Simulation summary

Formula, Symmetry, Case, Functional, Ground-state q_Bader(Hf) [e], Defect-induced change in the Bader charge on hafnium [e]
monoclinic HfO2, P21/c, "Zr on Hf's site next to interstitial O, charge +2, atom: Hf with 8 O at 2.04 to 2.27 Å, 2.3 Å from the defect", r2SCAN meta-GGA, 2.62, -0.03